DFT results

Ca3WN3 [P63/m], (0001) surface, 5.0 Å film by N12 -> density of states within about 0.2 eV of the Fermi level 0.676 states/eV per atom
dinickel boride (Ni2B) [Pnma, #62], (001) facet, 6.2 Å thick film by HSE12 -> density of states within about 0.2 eV of the Fermi level 0.254 states/eV per atom
Mg3La3Ir2Au [P-62m], (10-10) surface, 6.5 Å film by HISS -> density of states within about 0.2 eV of the Fermi level 0.559 states/eV per atom
Ti3Ge(001) surface [Cmcm, #63], 9.1 Å thick film by WC -> density of states within about 0.2 eV of the Fermi level 1.448 states/eV per atom
YPd2Ge2 [I4/mmm] by HSE06 hybrid DFT -> density of states within about 0.2 eV of the Fermi level 0.395 states/eV per atom
GeSiCSn(010) surface [Pmm2, #25], 16.9 Å thick film by HSE12s (remark: doubtful) -> density of states within about 0.2 eV of the Fermi level 0.202 states/eV per atom
Ba2SnBi2 [P4/mbm], (100) surface, 21.0 Å film by r2SCAN meta-GGA (remark: doubtful) -> density of states within about 0.2 eV of the Fermi level 0.395 states/eV per atom
Al5NiFe4(110) surface [P4/mmm, #123], 4.0 Å thick film by DFT (PBEsol) (remark: doubtful) -> density of states within about 0.2 eV of the Fermi level 0.756 states/eV per atom, spin polarisation near the Fermi level -41.26 %
SrRhCoSi2 [I-4m2], (100) surface, 4.0 Å film by DFT-LDA -> density of states within about 0.2 eV of the Fermi level 0.777 states/eV per atom
CuZr4Se4S4(001) surface [F-43m, #216], 10.4 Å thick film by HSE06 hybrid DFT -> density of states within about 0.2 eV of the Fermi level 0.269 states/eV per atom
Sc6Au5Ag [Cmmm], (010) surface, 14.3 Å film by r²SCAN+SOC -> density of states within about 0.2 eV of the Fermi level 0.801 states/eV per atom
MoZr2Ge6(001) surface [C222, #21], 13.7 Å thick film by r2SCAN meta-GGA (remark: doubtful) -> density of states within about 0.2 eV of the Fermi level 0.441 states/eV per atom